Computed values

With r²SCAN-D4/SMD//B3LYP-D4 with no outer waters and a literature proton hydration energy, we obtain for the aqueous equilibrium [CoCl3(H2O)3]⁻ ⇌ [CoCl3(OH)]²⁻ + 2 H2O + H⁺ (remark: the same calculation in ωB97M-V/SMD missed its lab check; the method's mean absolute error on like measurements is 4.0 log units) a pKa at 25 °C of 6.8.
Calculations on the formation of the [MoO2(C4H4O6)(OH)(H2O)]⁻ anion by H⁺ release from aqueous [MoO2(C4H5O6)(OH)(H2O)] (ligand, in any protonation state: L-tartrate) with ωB97M-V/C-PCM//B3LYP-D4 with no outer waters and a literature proton hydration energy (remark: the same calculation in ωB97M-V/SMD missed its lab check) yield a pKa at 25 °C of -4.9.
With ωB97M-V/SMD//B3LYP-D4 with no outer waters and a literature proton hydration energy, we obtain for the acid dissociation [Sn(OH)2(H2O)4]²⁺ ⇌ [Sn(OH)3(H2O)3]⁺ + H⁺ in water (remark: this method missed its lab check; the method's mean absolute error on like measurements is 4.1 log units) a pKa at 25 °C of -7.3 and a standard Gibbs energy of reaction at 25 °C of -41.7 kJ/mol.
Calculations on the acid dissociation [Ir(OH)2(H2O)4]²⁺ ⇌ [Ir(OH)3(H2O)3]⁺ + H⁺ in water with r²SCAN-D4/SMD//B3LYP-D4 with 12 explicit outer waters (remark: the same calculation in ωB97M-V/SMD missed its lab check; the method's mean absolute error on like measurements is 2.6 log units) yield a pKa at 25 °C of -0.3.
With r²SCAN-D4/SMD//B3LYP-D4 with no outer waters and a literature proton hydration energy, we obtain for the solution-phase equilibrium [ZnCl3(H2O)]⁻ ⇄ [ZnCl3(OH)]²⁻ + H⁺ (solvent: water) (remark: the same calculation in ωB97M-V/SMD missed its lab check; the method's mean absolute error on like measurements is 4.0 log units) a pKa at 25 °C of 12.6.
Calculations on the aqueous equilibrium [Cr(OH)3(H2O)3] ⇌ [Cr(OH)4(H2O)2]⁻ + H⁺ with ωB97M-V/C-PCM//B3LYP-D4 with no outer waters and a literature proton hydration energy (remark: the same calculation in ωB97M-V/SMD missed its lab check) yield a pKa at 25 °C of 12.4.
With r²SCAN-D4/SMD//B3LYP-D4 with no outer waters and a literature proton hydration energy, we obtain for the formation of the [Mn(OH)4(H2O)2]⁻ anion by H⁺ release from aqueous [Mn(OH)3(H2O)3] (remark: the same calculation in ωB97M-V/SMD missed its lab check; the method's mean absolute error on like measurements is 4.0 log units; a structure keeps a stray imaginary mode) a pKa at 25 °C of 9.6.
Calculations on the aqueous equilibrium CH3N5 ⇌ CH2N5⁻ + H⁺ (ligand, in any protonation state: 5-aminotetrazolate) with DLPNO-CCSD(T)/CBS//B3LYP-D4 plus ωB97M-V/SMD solvation with no outer waters and a literature proton hydration energy (remark: the same calculation in ωB97M-V/SMD missed its lab check; the method's mean absolute error on like measurements is 3.2 log units) yield a pKa at 25 °C of 8.0.
Calculations on the acid dissociation [Co(H2O)6]²⁺ ⇌ [Co(OH)(H2O)5]⁺ + H⁺ in water with r²SCAN-D4/SMD//B3LYP-D4 with no outer waters and a literature proton hydration energy (remark: the same calculation in ωB97M-V/SMD missed its lab check; the method's mean absolute error on like measurements is 4.0 log units) yield a pKa at 25 °C of 8.4.
With r²SCAN-D4/SMD//B3LYP-D4 with 12 explicit outer waters, we obtain for the formation of the [Ge(C2H3O2)(OH)4]⁻ anion by H⁺ release from aqueous [Ge(C2H3O2)(OH)3(H2O)] (ligand, in any protonation state: acetate) (remark: the same calculation in ωB97M-V/SMD missed its lab check; the method's mean absolute error on like measurements is 2.6 log units) a pKa at 25 °C of 2.8.
Calculations on the aqueous equilibrium [ZnF(H2O)5]⁺ ⇌ [ZnF(OH)(H2O)3] + H2O + H⁺ with LC-ωPBE-D3(BJ)/SMD//B3LYP-D4 with no outer waters and a literature proton hydration energy (remark: the same calculation in ωB97M-V/SMD missed its lab check; the method's mean absolute error on like measurements is 4.1 log units) yield a pKa at 25 °C of 9.2.
With DLPNO-CCSD(T)/CBS//B3LYP-D4 plus ωB97M-V/SMD solvation with no outer waters and a literature proton hydration energy, we obtain for the aqueous equilibrium [Ge(OH)2(H2O)] ⇌ [Ge(OH)3]⁻ + H⁺ (remark: the same calculation in ωB97M-V/SMD missed its lab check; the method's mean absolute error on like measurements is 4.4 log units) a pKa at 25 °C of 7.8.